Simulation summary

Formula; Space group; System; Theory; Remark; Result
Al4P3As; I-42m; -; GFN1-xTB (tight binding); -; "shear modulus (Hill average) 35.98 GPa; Young's modulus (Hill average) 92.05 GPa; elastic constant C11 101.2 GPa; elastic constant C12 53.68 GPa; elastic constant C13 53.69 GPa; elastic constant C33 100.8 GPa"
In2Te3 (indium(III) telluride); -; freestanding sheet, +1% in-plane biaxial strain; PBE; -; density of states within about 0.2 eV of the Fermi level 0.383 states/eV per atom
W2HfSnSe8; C2/m; -; PET-MAD-S 1.6 (machine-learned potential); -; volume 24.6 Å³ per atom
anti-NiAs-type niobium nitride; -; initialized in the P63/mmc phase; r2SCAN; -; "density of states within about 0.2 eV of the Fermi level 0.182 states/eV per atom; mean Fermi velocity 4.626 10⁵ m/s"
MoAg; Pm-3m; -; PW91; -; calculated band gap 0.00 eV
MoReS4; P-6m2; -; rev-vdW-DF2; -; volume 17.7 Å³ per atom
InNaO; P-42m; -; SevenNet-l3i5 (machine-learned potential); -; volume 22.9 Å³ per atom
BiTaC2; P63mc; -; PET-OMAD-S+D3(BJ) (machine-learned potential); doubtful: it relaxed to a cell whose proportions differ from the given one's by over 8%; lowest optical phonon at the zone centre (negative if imaginary) -32.01 cm⁻¹